Computed values

In the lab, LiI (B1, Fm-3m) at ambient pressure shows a density of 4.06 g/cm³. In the lab, LiI (rock salt, Fm-3m) at ambient pressure shows a = 6 Å (X-ray diffraction). When LiI (Fm-3m) (at 2 GPa) is calculated with r2SCAN, the cell parameter a is 5.847 Å, the mass per unit volume is 4.448 g cm⁻³, the mean nearest-neighbour distance is 2.923 Å, the minimum distance from Li to its nearest neighbors is 2.923 Å, the maximum first-shell Li–neighbour separation r_max is 2.923 Å and the change in cell volume is -7.229 %. We ran PBE on Na₂Bi₂S₃Se (Imm2) (ε_[001] = +0.8%, uniaxial) (remark: doubtful: the k-points may have missed a band edge, or a crossing of bands) and found that its calculated min. direct gap is 0.954 eV. When ZrRuN₂ (P4/mmm) is calculated with PBEsol, the net magnetic moment μ is 0.12 μB/atom. We ran BLYP+D3 on ordered Ga₀.₇₅Al₀.₂₅N (P3m1) (-0.5% isotropic strain within the (10-10) plane) and found that its harmonic average of the effective mass of holes over crystal directions is 0.501 m_e. When ordered Ta₀.₇₅Nb₀.₂₅C (Cmmm) is calculated with PBE, the mean atomic volume is 11.2 Å³/atom. We ran PBEsol on InGaAs2 (P3m1) (on the lattice of InGaSb2) (remark: without LO-TO splitting) and found that its highest optical phonon frequency at Γ is 182 cm⁻¹. We ran RPBE on TiHf₂NbO₈ (P2) and found that its net magnetic moment μ is 0.07 μB/atom. We ran LDA on In₂GaP₃ (Cm) ((001)-plane biaxial strain: -1.5%, cell clamped out of plane) and found that its mean nearest-neighbour distance is 2.390 Å, its minimum distance from Ga to its nearest neighbors is 2.330 Å and its maximum first-shell Ga–neighbour separation r_max is 2.357 Å. We ran PBEsol on rhombohedral Sb (R-3m) (+2.25% biaxial strain in the (11-20) plane, other dimensions held) (remark: doubtful: the k-mesh, or the interpolation on it, may be too coarse) and found that its average DOS within approximately ±0.2 eV of the Fermi level is 0.066 states/eV per atom. When Pb₂TiMnO₆ (P4/mmm) (+2% isotropic strain within the (001) plane) is calculated with MACE-MPA-0 (machine-learned potential), the energy difference ΔE with respect to the unstrained lattice is 8.109 meV/atom and the mean in-plane stress (negative in compression) is 5.116 GPa. When CPb₂O₆ (C2) is calculated with MACE-MPA-0+D3(BJ) (machine-learned potential), the polycrystalline shear modulus in the Voigt-Reuss-Hill approximation is 25.84 GPa, the Young's modulus (Voigt–Reuss–Hill average) is 69.61 GPa, the Poisson's ratio (Voigt–Reuss–Hill average) is 0.347, the polycrystalline longitudinal sound velocity is 3.733 km s⁻¹, the transverse sound velocity vt of the polycrystalline aggregate is 1.807 km s⁻¹ and the Debye temperature from elastic constants is 262.8 K. When ordered ZnS₀.₅Se₀.₅ (R3m) is calculated with PBEsol, the heat of formation is -0.73 eV per atom. When MnCoNi (P3m1) (-1.5% isotropic strain within the (0001) plane) is calculated with LDA, the average DOS within approximately ±0.2 eV of the Fermi level is 1.645 states/eV per atom, the average Fermi velocity is 2.601 10⁵ m/s and the max. atomic spin moment ms is 0.000 μB. We ran bond-order (force field) on Cd2SeTe (C2) and found that its mean atomic volume is 30.6 Å³/atom. We ran PBEsol on HfVSe4 (P21/c) and found that its average DOS within approximately ±0.4 eV of the Fermi level is 0.471 states/eV per atom, its spin polarization around the Fermi energy is 66.30 % and its max. atomic spin moment ms is 1.161 μB. We ran PBEsol on FeMnGe (P6₃/mmc) and found that its mean atomic volume is 12.2 Å³/atom. We ran GFN1-xTB (tight binding) on GaB₇N₄As₄ (Pmm2) (remark: without LO-TO splitting) and found that its highest optical phonon frequency at Γ is 1233 cm⁻¹. When Ba₃ZrSn₂O₉ (P4/mmm) is calculated with SevenNet-0 (machine-learned potential), the mean atomic volume is 14.9 Å³/atom. When Ta₃Mo₂ (Fmmm) (same cell size and shape as W₃Mo₂) is calculated with PBEsol, the average DOS within approximately ±0.2 eV of the Fermi level is 0.710 states/eV per atom. When TiBiCo2O6 (R3) is calculated with PET-OMat-S (machine-learned potential), the elastic constant C44 is 41.75 GPa, the Poisson's ratio (Voigt–Reuss–Hill average) is 0.337, the polycrystalline longitudinal sound velocity is 5.466 km s⁻¹, the transverse sound velocity vt of the polycrystalline aggregate is 2.708 km s⁻¹ and the Debye temperature from elastic constants is 402.9 K. Measurements on HfN (Fm-3m) find a C44 of 150 GPa (rock salt), a Poisson's ratio of 0.25 (cubic) and a Debye temperature of 421 K (B1, calorimetric, computed per mole of metal atoms, not per mole of all atoms, low-temperature specific heat). We ran PBE on rock salt HfN and found that its elastic constant C44 is 120.0 GPa, its Poisson's ratio (Voigt–Reuss–Hill average) is 0.255, its polycrystalline longitudinal sound velocity is 5.941 km s⁻¹, its transverse sound velocity vt of the polycrystalline aggregate is 3.408 km s⁻¹ and its Debye temperature from elastic constants is 497.1 K. We ran MACE-MPA-0 (machine-learned potential) on Pb₂ScNbO₆ (Pmm2) and found that its mean atomic volume is 14.5 Å³/atom. We ran PET-MAD-S 1.6 (machine-learned potential) on YGa2InN4 (I-4m2) and found that its heat of formation is -0.50 eV per atom. As measured, Si3N4 (P63/m) has a density of 3.1 g/cm³ (β, ceramic, hot-pressed) and a = 7.606, c = 2.909 Å (β). When beta-Si₃N₄ (starting from the P63 structure) is calculated with PBE, the mass per unit volume is 3.134 g cm⁻³, the mean nearest-neighbour distance is 1.744 Å, the cell parameter a is 7.661 Å, the c lattice constant is 2.925 Å and the minimum nearest-neighbour distance for Si is 1.742 Å.